Calculated properties

Within DFT (r2SCAN), InBSF$_4$ (F$\bar{4}$3m) is found to have an enthalpy of formation of -2.05 eV per atom.